Task: estimate the vdW-DF-cx result for phosphorus-site silicon (Si(P)) (site 2 of 2) in B₂PSb in No. 160 (1 in every 18 substituted) (remark: doubtful: it includes the strain energy of another functional's geometry).
Answer: substitution energy 0.27 eV

Task: estimate the r2SCAN+rVV10 result for zirconium-site hafnium (Hf(Zr)) (site 1 of 2) in NiZrSi in No. 44 (1 in every 8 substituted) (remark: doubtful: it includes the strain energy of another functional's geometry).
Answer: substitution energy 0.13 eV

Task: estimate the vdW-DF3-opt1 result for sulfur-site arsenic (As(S)) (site 3 of 4) in ZnCd₆S₄Se₃ in No. 160 (1 in every 12 substituted).
Answer: substitution energy 2.38 eV

Q: What does MS0 give for Lu substituting for Hf (15-fold site) in Hf2TiPd4As4 in P1 (1 in 6) (remark: doubtful: it includes the strain energy of another functional's geometry)?
A: The substitution energy is -0.40 eV.

Task: estimate the SOGGA result for carbon-site sulfur (S(C)) in NbTa₄C₄ in No. 87 (1 in every 16 substituted) (remark: doubtful: it includes the strain energy of another functional's geometry).
Answer: substitution energy 1.45 eV

Q: What does DFT-r2SCAN give for gallium-site lead (Pb(Ga)) in Ga₂RuHf₆ in No. 189 (1 in every 6 substituted)?
A: The substitution energy is 0.73 eV.

Task: estimate the DFT-HSE06 result for antimony-site tellurium (Te(Sb)) (site 3 of 3) in ordered AlAs₀.₆₂₅Sb₀.₃₇₅ in No. 1 (1 in every 6 substituted) (remark: doubtful: it includes the strain energy of another functional's geometry).
Answer: substitution energy 0.63 eV

Q: What does DFT-r2SCAN give for molybdenum-site indium (In(Mo)) in Chevrel-phase Mo₃S₄ (1 in every 12 substituted)?
A: The substitution energy is 2.22 eV.

Task: estimate the r2SCAN+rVV10 result for bromine-site chlorine (Cl(Br)) in GaCuBr₄ in No. 82 (1 in every 20 substituted) (remark: doubtful: it includes the strain energy of another functional's geometry).
Answer: substitution energy -0.26 eV

Q: What does DFT-PBEsol give for cadmium-site rhodium (Rh(Cd)) in CdGeP₂ chalcopyrite (1 in every 8 substituted) (remark: doubtful: it includes the strain energy of another functional's geometry)?
A: The substitution energy is 0.11 eV.

Q: What does r2SCAN+SOC give for tin-site arsenic (As(Sn)) (8-fold site) in Sn₃Sc₄Y₂O₂ in No. 139 (1 in every 9 substituted) (remark: doubtful: it includes the strain energy of another functional's geometry)?
A: The substitution energy is -1.37 eV.

Q: What does DFT-PBEsol give for Cl substituting for O (2-fold site) in Rb3NaW2O8 in P-3m1 (1 in 24)?
A: The substitution energy is 3.02 eV.

Task: estimate the DFT-r2SCAN result for oxygen-site chlorine (Cl(O)) (site 1 of 3) in Ni₃La₄O₈ in No. 69 (1 in every 16 substituted) (remark: doubtful).
Answer: substitution energy 1.97 eV

Q: What does DFT-HSE06 give for boron-site carbon (C(B)) (site 2 of 6) in Na₃B₂₀ in No. 10 (1 in every 40 substituted)?
A: The substitution energy is -0.94 eV.

Q: What does DFT-PBEsol give for silicon-site boron (B(Si)) in BeSiSb₂ in No. 122 (1 in every 8 substituted)?
A: The substitution energy is 1.01 eV.

Q: What does MS-B86bl give for magnesium-site silver (Ag(Mg)) in In₃MgCa₄ in No. 166 (1 in every 4 substituted) (remark: doubtful: it includes the strain energy of another functional's geometry)?
A: The substitution energy is -0.25 eV.

Task: estimate the optB88-vdW result for palladium-site platinum (Pt(Pd)) in Zn₅Au₂Pd in No. 12 (1 in every 4 substituted) (remark: doubtful: it includes the strain energy of another functional's geometry).
Answer: substitution energy -0.10 eV

Q: What does r2SCAN+D3(BJ)-ATM give for titanium-site phosphorus (P(Ti)) in Ruddlesden–Popper Ti₂Sr₃O₇ (1 in every 8 substituted)?
A: The substitution energy is 5.27 eV.

Task: estimate the r2SCAN+SOC result for niobium-site hafnium (Hf(Nb)) in Mo₃Nb in No. 123 (1 in every 8 substituted) (remark: doubtful: it includes the strain energy of another functional's geometry).
Answer: substitution energy 0.21 eV

Task: estimate the rVV10 result for niobium-site chromium (Cr(Nb)) in NbZrTe₄ in No. 164 (1 in every 4 substituted).
Answer: substitution energy 0.74 eV

Task: estimate the DFT-HSE06 result for nitrogen-site carbon (C(N)) in Ga₂In₂NSb₃ in No. 5 (1 in every 4 substituted) (remark: doubtful: it includes the strain energy of another functional's geometry).
Answer: substitution energy 1.72 eV

Task: estimate the DFT-r2SCAN result for oxygen-site sulfur (S(O)) (site 1 of 3) in MgO in No. 72 (1 in every 24 substituted) (remark: doubtful).
Answer: substitution energy 4.60 eV

Task: estimate the DFT-PBEsol result for Ge substituting for In (site 2 of 3) in In3Ga5N8 in Cm (1 in 6).
Answer: substitution energy 0.19 eV

Q: What does DFT-HSE06 give for tin-site aluminum (Al(Sn)) (next to 3 Se and 3 Te) in Sn₂Pb₅Se₂Te₅ in No. 8 (1 in every 6 substituted) (remark: doubtful: it includes the strain energy of another functional's geometry)?
A: The substitution energy is 0.40 eV.

Task: estimate the mBEEF result for selenium-site bromine (Br(Se)) (site 1 of 6) in ordered Cd₀.₅Zn₀.₅Se₀.₇₅Te₀.₂₅ in No. 8 (1 in every 12 substituted) (remark: doubtful: it includes the strain energy of another functional's geometry).
Answer: substitution energy 1.09 eV

Q: What does vdW-DF2 give for silicon-site iridium (Ir(Si)) in gamma-Ni₂SiO₄ (1 in every 4 substituted)?
A: The substitution energy is 7.11 eV.

Task: estimate the r2SCAN+SOC result for P substituting for Te in ScPd5Te in P4/mmm (1 in 4) (remark: doubtful: it includes the strain energy of another functional's geometry).
Answer: substitution energy -0.51 eV

Q: What does DFT-PBEsol give for oxygen-site chlorine (Cl(O)) (4-fold site) in Nb₄BaO₆ in No. 65 (1 in every 18 substituted)?
A: The substitution energy is 5.57 eV.

Task: estimate the DFT-PBEsol result for Ag substituting for Hg (site 3 of 3) in CdHg3ZnS5 in Cm (1 in 9).
Answer: substitution energy 0.73 eV

Q: What does PET-OMAD-S (machine-learned potential) give for tellurium-site phosphorus (P(Te)) (next to 1 Ca and 5 La) in La₄CaTe₅ in No. 87 (1 in every 15 substituted)?
A: The substitution energy is -0.35 eV.

Q: What does r2SCAN+D3(BJ) give for Ti substituting for Lu in scheelite-type LuVO4 in I41/a (1 in 4)?
A: The substitution energy is 3.25 eV.

Q: What does PET-OMat-S (machine-learned potential) give for Pt substituting for Ir in TiIrCuAl in F-43m (1 in 8)?
A: The substitution energy is -0.29 eV.